When the reaction Al(C2H5)2(dmap)* → Al(C2H5)2* + dmap* on Al-terminated θ-CuAl2(001) (dmap: 1-dimethylamino-2-propoxide) is calculated with harmonic transition-state theory on optB88-vdW//rev-vdW-DF2 (remark: the same calculation in rev-vdW-DF2 missed its lab check on barriers; the barrier may be too low, as DFT didn't follow the whole path; the barrier may be far too high, as the path may not begin at the reactant's lowest pose; an earlier saddle may be higher), the log10 of the rate constant of the forward reaction in s⁻¹ at 200 °C is -1.9, the log10 of the rate constant of the forward reaction in s⁻¹ at 300 °C is 0.7, the log10 of the rate constant of the forward reaction in s⁻¹ at 400 °C is 2.5, the log10 of the backward rate constant in site⁻¹ s⁻¹ at 300 °C and unit coverages is 3.2 and the log₁₀ of the surface reaction probability per collision from the gas phase at 300 °C is -1.8.

When nickel diffusion via vacancies in TaN (tantalum nitride) in No. 187 (substituting for N, as a complex with a vacant N site) is calculated with r²SCAN (remark: not checked against measurements; may not be converged with the cell's size), the solute–vacancy binding energy (positive = attractive) is 1.18 eV.

When a rearranged form of amorphous InGaZnO4 with OH, after replacing 0.9 OH per nm² by Br (1.16 nm² cell) is calculated with HSE06//r2SCAN+rVV10 (remark: one patch of a glass that a learned potential made), the surface-modification-induced change in vacuum level relative to the electrostatic potential at the slab center is 0.52 eV.

When Nb on the Hf site of an amorphous HfO2 film stacked between Ru(0001) electrodes (2.5 angstrom from the electrode's outer atomic plane at interface no. 1, bonding partners 5 O and 3 Ru, 10.5×10¹³ per square centimetre) is calculated with r²SCAN (remark: one site in one model; only its sign was checked against measurements), the ΔΦ_e, positive for increasing effective work function is 0.13 eV.

We ran scalar-relativistic r2SCAN on an isolated pair of neutral Mg and Ca atoms (lowest electronic state found) and found that its energy of the HOMO with the atoms 0.9 Å apart is -2.91 eV, its energy of the HOMO with the atoms 1 Å apart is -2.24 eV, its energy of the HOMO with the atoms 1.1 Å apart is -2.63 eV, its energy of the HOMO with the atoms 1.2 Å apart is -2.78 eV, its energy of the HOMO with the atoms 1.3 Å apart is -2.90 eV and its energy of the HOMO with the atoms 1.4 Å apart is -3.01 eV.

When gaseous HfBr(NMe2)3 (name: bromotris(dimethylamido)hafnium) is calculated with B2GP-PLYP-D3(BJ)//ωB97X-D3(BJ) (remark: not checked against measurements), the vertical IP is 8.15 eV and the adiabatic IP is 7.45 eV.

When the cleavage of the Sc–O bond by aqueous F⁻ in the Sc(OH)2(H2O)-OSc(OH)2(H2O) cluster model of Sc2O3 (3 additional explicit waters, etchant concentration 1 mol/L, via initial coordination of the entering group to the metal) is calculated with ωB97M-V/SMD//B3LYP-D4 (remark: this method missed its lab check; includes the metal's uptake of water; the metal may hold too few waters; forms with a further bridge, which can be much lower, were left out), the ΔG(separated reactants → reactant complex) at 25 °C is -44.3 kJ mol⁻¹, the Gibbs free energy of the first transition state (Sc-F bond formation) relative to the separated reactants at 25 °C is -5.0 kJ mol⁻¹, the ΔG of the intermediate vs. separated reactants (bond intact, new ligand other than H2O on the metal, 25 °C) is -82.2 kJ mol⁻¹, the G_rel(TS2) at 25 °C (Sc–O bond rupture, isolated reactants = 0) is -34.5 kJ mol⁻¹ and the Gibbs free energy change from the separated reactants to the product complex at 25 °C is -36.7 kJ mol⁻¹.

We ran PBE0-D3(BJ)//ωB97X-D3(BJ) on the gas-phase dissociative ionization e⁻ + tBuCOOH → (CH3)3CCO + OH⁺ + 2 e⁻ (parent molecule: pivalic acid) and found that its thermochemical onset at 0 K is 17.51 eV.

When polar o-Hf0.5Zr0.5O2 with 6.25% of the cations replaced by Sc and 1.56% of the O sites left vacant as compensation ((001) layer under equibiaxial strain of -1%, one Hf15Zr15Sc2O63 special quasi-random cell, domain-wall-free switching with interchange of spacer and polar sublayers) is calculated with r2SCAN+rVV10 (remark: this method missed its lab check; real films switch at far lower fields), the E_c (intrinsic, max. path slope, forward) is 11.7 MV/cm and the ideal coercive field from the steepest point of the switching energy profile, backward is 11.2 MV/cm.

When the initial uptake of MoO2Cl2 after the inhibitor acetylacetone (enol) (100 Pa; a full layer wherever it stays) on clean (111) surface of copper in comparison with amorphous HfO2 bearing 6.7 OH per square nanometer (10 Pa precursor partial pressure) is calculated with transition-state theory on rev-vdW-DF2//r2SCAN+rVV10 (no better than guessing on published processes) (remark: this method missed its lab check on sticking probabilities; first steps on ideal surfaces, not a film's selectivity; one patch of a glass that a learned potential made; the limits are for a further step that takes 1 s or no time; this approach missed its lab check on selectivity; uptake on Cu(111) is rough; uptake on HfO2 is rough), the lower bound on the uptake rate on Cu(111) relative to that on HfO2 at 250 °C, as log10 is 3.7 and the upper limit of log10(R_Cu(111)/R_HfO2) for uptake at 250 °C is 9.7.

We ran HISS on a substitutional germanium impurity at the nitrogen site (GeN) in hexagonal gallium nitride (overall spin moment 3 μB when the defect charge is +2, 2 μB when it is +1, metastable arrangement when it is +1) (remark: such values missed their lab check) and found that its E_em for electron capture at q = +2 (vertical, if radiative) is 2.26 eV, its vertical absorption energy for exciting an electron from the defect at charge +1 to the conduction band is 3.49 eV, its classical (Franck-Condon) emission energy for radiative hole capture at charge +1 is 0.56 eV and its vertical excitation energy from the VBM to the defect level, initial charge state +2 is 1.80 eV.

We ran PBEsol ΔSCF on r2SCAN+rVV10 geometries on an O atom (bonded to C and Hf, and to W of the surface; one of 3 alike) of intact adsorbed Hf(OMe)4 on pristine tungsten (110) substrate (areal coverage of 0.88 per square nanometer) (remark: not checked against measurements) and found that its core-level O 1s binding-energy shift (relative to O bonded to C and Hf in gaseous Hf(OMe)4, after adding the adsorbate-free surface's work function) is -0.24 eV.